First-principles data

MoNb2O8 (space group Cmm2, #35), -1.2% [010] uniaxial strain
functional: HSE06
average volume per atom: 13.8 Å³/atom

Al3RuNi (space group Cmmm, #65)
functional: HSE06
average DOS within approximately ±0.4 eV of the Fermi level: 0.346 states/eV per atom

AlNb12Si5C6 (space group P-62m, #189)
functional: r²SCAN
E_f: -0.63 eV per atom

Mg2Sc6O (space group Fm-3m), -1.2% biaxial strain in the (001) plane
functional: HSE06
average volume per atom: 20.7 Å³/atom

Na2AgBiS4 (space group P4/n), P-4 order with 33% unlike pairs
functional: mBJ
calculated E_gap: 0.30 eV

MnNi2Li (space group Fm-3m), on the lattice of MnPd2Li
functional: PBEsol+SOC
net magnetic moment μ: 1.13 μB/atom

Mn4AlC2As (space group P-6m2), spins ferromagnetic
functional: r²SCAN
average DOS within approximately ±0.2 eV of the Fermi level: 0.425 states/eV per atom
DOS spin polarization near EF: -23.28 %
largest local spin magnetic moment μ_spin: 2.380 μB

Al2NiCo2Ru (space group P3m1, #156), at p = 2.5 GPa
functional: PBEsol
average DOS within approximately ±0.2 eV of the Fermi level: 0.837 states/eV per atom
DOS spin polarization near EF: 8.05 %
largest local spin magnetic moment μ_spin: 0.699 μB

NbTi5HfSc (space group Amm2, #38)
functional: PBEsol
average volume per atom: 18.1 Å³/atom

BaSrCaRuO6 (space group F-43m)
functional: HSE12s
remark: not the ground state
net magnetic moment μ: 0.20 μB/atom

Sc8Si (space group I4/mmm, #139)
functional: r2SCAN+SOC
average volume per atom: 22.7 Å³/atom

Cu2Rh7Sr3 (space group R-3m, #166), at p = 10 GPa
functional: optB88-vdW
average DOS within approximately ±0.4 eV of the Fermi level: 1.083 states/eV per atom

Ga3B2SbN3As3 (space group P31m, #157)
functional: MACE-MPA-0 (machine-learned potential)
E_f: -0.01 eV per atom

AlPdF6 (space group C2/m, #12)
functional: r2SCAN+rVV10
E_f: -2.54 eV per atom

ZnNb5 (space group P4/mmm, #123), using the Zr5Zn cell parameters
functional: MS-PBEl
remark: doubtful: a control may not isolate what it is meant to, or may not be quite as described
average DOS within approximately ±0.2 eV of the Fermi level: 1.389 states/eV per atom

carbon diselenide (CSe2) (space group P63/mmc, #194), at p = 4 GPa
functional: rVV10
average volume per atom: 16.2 Å³/atom

CuNb8 (space group I4/mmm, #139)
functional: HISS
average volume per atom: 17.3 Å³/atom

CaLaPTe (space group R3m)
functional: SG4
E_f: -1.51 eV per atom

CuTiSc2 (space group P4/mmm, #123)
functional: rSCAN
average DOS within approximately ±0.2 eV of the Fermi level: 1.139 states/eV per atom
mean magnitude of the group velocity on the Fermi surface: 2.435 10⁵ m/s

MoNb (space group Pm-3m, #221)
functional: r²SCAN
average volume per atom: 16.7 Å³/atom

AlMg3NiCe (space group Cmcm, #63)
functional: PBEsol
ρ_calc: 4.057 g cm⁻³
mean distance to the closest neighbouring atom: 2.681 Å
a: 4.141 Å
unit cell dimension b: 15.99 Å
c: 7.387 Å
mean first-shell distance at the Mg site: 3.039 Å

CuPt5 (space group P4/mmm, #123)
functional: PET-OMat-S (machine-learned potential)
bulk modulus B: 218 GPa

AgLa2Si2 (space group C2/m, #12)
functional: PBEsol
ρ_calc: 6.272 g cm⁻³
mean distance to the closest neighbouring atom: 2.735 Å
a: 11.03 Å
unit cell dimension b: 4.426 Å
c: 11.05 Å
conventional unit cell angle β: 119.9 deg

Ga2BaB2O7 (space group Cmcm, #63), ε_biax = -4.5% in the (001) plane
functional: PBEsol
strain energy Es: 36.55 meV atom⁻¹
⟨σ∥⟩ (tension positive): -10.71 GPa